DFT results

Calculations on a free-standing (010) film of 6 cation layers cut from antipolar orthorhombic (Pbca) Hf0.5Zr0.5O2 (indexed on a 10.0 × 5.2 × 5.1 Å cell, Hf and Zr in alternate planes, with 2 H2O taken up on each face per 51 Å² cell) with one-shot HSE06 on r2SCAN+rVV10 orbitals and geometries (remark: not checked against measurements; sensitive to the arrangement of H; the k-mesh can miss a band edge) yield an ionisation energy (face with the higher vacuum level) of 7.89 eV, an ionisation energy (face with the lower vacuum level) of 7.63 eV, an electron affinity (face with the higher vacuum level) of 2.38 eV, an electron affinity (face with the lower vacuum level) of 2.12 eV and a calculated band gap (counting any surface states) of 5.5 eV.
Calculations on adsorbed Ti(NH₂)Cl on N/Ti-terminated TiN(100) with rev-vdW-DF2 yield a shortest bond from adsorbate Ti to surface N of 1.88 Å, a shortest bond from adsorbate Ti to surface Ti of 2.90 Å, a shortest bond from adsorbate Cl to surface Ti of 2.69 Å, a shortest bond from adsorbate N to surface Ti of 2.24 Å, a Ti-Cl bond length within the adsorbate of 2.32 Å and a Ti-N bond length within the adsorbate of 2.02 Å.
With PBEsol on rescaled r2SCAN geometries, we obtain for a free-standing 1.65 nm diameter [100] nanowire of MoSi2 in I4/mmm (51 atoms per repeat, as Mo17Si34) (remark: not checked against measurements) an excess energy over the bulk crystal (0 K) of 0.556 eV/atom and an excess energy per nominal surface area (0 K) of 2.76 J/m².
Calculations on chlorine in an interstitial position (Clᵢ) in Si₂CN₄ in Aea2 with r2SCAN with HSE06 band edges (remark: a lower state may be missing) yield a highest stable charge of 1 e and a lowest stable charge of -1 e.
Calculations on an O atom (neighbours Zn at 1.85 Å (which has 3 O), Zn at 1.90 Å (4 O), Zn at 1.94 Å (4 O); 2.64 Å from the defect) at an O vacancy holding one H (charge +1; as H on metal; the missing O was bonded to 1 In, 1 Ga and 1 Zn; nearest metals Ga at 2.0 Å, Zn at 2.3 Å, In at 2.7 Å, Zn at 3.3 Å and Zn at 3.5 Å) in amorphous In-Ga-Zn-O (In:Ga:Zn = 1:3:6) with r2SCAN ΔSCF (remark: not checked against measurements; a learned potential made the glass; includes a lasting rearrangement of the glass; without the cell's charged background, about 0.2 eV higher per unit of positive charge) yield a core-level O 1s binding-energy shift (relative to its element's mean in the defect-free film) of -0.09 eV.
Calculations on the gas-phase dissociative ionization e⁻ + Fe(CO)4(SMe2) → Fe(CO)3(SMe2) + CO⁺ + 2 e⁻ with r2SCAN-D4//ωB97X-D3(BJ) (remark: not checked against measurements; the double hybrid and the other functionals disagree; a ground state's spin is unsure) yield a thermochemical threshold energy at 0 K of 15.53 eV.
With LDA on rescaled PBEsol geometries, we obtain for the (223) face of CoSi₂ (CaF₂ structure, non-reconstructed, cut off-axis from (111), complete Si–Co–Si sandwich atop each terrace, step-edge termination with the third lowest PBEsol energy midway between the Si-rich and Co-rich limits, fewest neighbors on Co (4), 1 fewer Si per edge repeat than bulk and terraces account for) (remark: not checked against measurements) a surface energy (chemical potentials midway between the pure elements' limits) of 2.2 J/m2.
With HSE06 on r2SCAN geometries, we obtain for a Ga atom (bonded to 4 O; 3.52 Å from the defect) at interstitial H (charge -1; as H on metal; nearest metals Zn at 1.7 Å, Ga at 1.7 Å, Zn at 2.9 Å, Zn at 3.0 Å and In at 3.3 Å) in amorphous In-Ga-Zn-O (In:Ga:Zn = 1:1:2) (remark: such values missed their lab check; a learned potential made the glass; usually not the lowest form at this charge; includes a lasting rearrangement of the glass) a quadrupole coupling C_Q of ⁷¹Ga of 8.1 MHz.
With a collision-limit estimate on ωB97M-V//PBE0-D3(BJ), we obtain for the gas-phase reaction Rh(MeCp)(C2H4)2 → Rh(MeCp)(C2H4) + C2H4 (remark: not checked against measurements) a log10 of an upper bound on the high-pressure rate constant in s⁻¹ (200 °C) of 1.4, a log10 of an upper bound on the high-pressure rate constant in s⁻¹ (300 °C) of 4.4 and a log10 of an upper bound on the high-pressure rate constant in s⁻¹ (400 °C) of 6.4.
With HSE06 on r2SCAN geometries, we obtain for an In atom (neighbours O at 2.14, 2.16, 2.18, 2.30, 2.39 and 2.54 Å; nearest metal In at 3.04 Å; 4.88 Å from the defect) at an O vacancy (charge +1; the missing O was bonded to 3 In and 1 Ga; nearest metals In at 2.0 Å, In at 2.2 Å, In at 2.3 Å, Ga at 2.9 Å and Zn at 3.2 Å) in amorphous In-Ga-Zn-O (In:Ga:Zn = 3:1:2) (remark: a learned potential made the glass; this form is never the stable one in HSE06) a net s spin on the atom (in its PAW sphere) of 0.002 electrons, a net p spin on the atom (in its PAW sphere) of 0.000 electrons and a net d spin on the atom (in its PAW sphere) of 0.000 electrons.
With binary-encounter-Bethe (BEB) theory on Hartree-Fock orbitals with an ωB97M-V threshold, we obtain for gaseous SiH(OEt)3 (name: triethoxysilane) (remark: not checked against measurements) a total electron-impact ionization cross section at 12 eV of 0.318 Å², a total electron-impact ionization cross section at 15 eV of 1.72 Å², a total electron-impact ionization cross section at 20 eV of 6.23 Å², a total electron-impact ionization cross section at 30 eV of 13.8 Å², a total electron-impact ionization cross section at 50 eV of 20.8 Å² and a total electron-impact ionization cross section at 70 eV of 22.7 Å².
Calculations on a vacancy of P in zinc-blende InP in F-43m (charge +2, spin 1/2, about C3v symmetry, nucleus: In with 3 P at 2.51 Å, 4.64 Å from the atom with the most spin) with DD-PBE0 on HSE06 geometries (remark: this charge is never the stable one; the isotropic part lacks core polarization) yield an isotropic ¹¹⁵In hyperfine coupling a of 49.5 MHz and an axial ¹¹⁵In hyperfine coupling b (A∥ = a + 2b) of 33.5 MHz.